Computed values

HSE06+D3(BJ) gives MgZn2Cl6 in C2/m (remark: doubtful) a hole mass (harmonic mean over directions) of 1.381 m_e.

MS0 gives SrMgAu2Ga2 in P-3m1 a density of states within about 0.2 eV of the Fermi level of 0.312 states/eV per atom.

r2SCAN+rVV10 predicts that Zr₄In₂BO in P3̄m1, no. 164 has an energy of formation of -1.04 eV/atom.

GGA-PBEsol gives Cd₂Zn₂SeTe₃ in P3m1, no. 156 (remark: without LO-TO splitting) a top optical phonon of 214 cm-1.

optB88-vdW predicts that Y2PdAg in P4/mmm (+2% biaxial strain in the (110) plane) has a volume of 23.2 Å³/atom.

optPBE-vdW predicts that CuHg₂GaTe₃S in Cm, no. 8 has a volume of 30.3 Å³/atom.

SevenNet-0 (machine-learned potential) gives LiPS in P21/m (remark: doubtful: it relaxed to a cell whose proportions differ from the given one's by over 8%) a volume of 18.9 Å³/atom.

PET-MAD-S 1.6 (machine-learned potential) predicts that NiGe in P4/nmm (-1.5% biaxial strain in the (110) plane) (remark: without LO-TO splitting) has a top optical phonon of 324 cm-1.